DFT results

- K2SCl4Br2 in I4/m, (101) surface, 17.0 Å film: DFT-HSE06 calculated minimum direct band gap 2.699 eV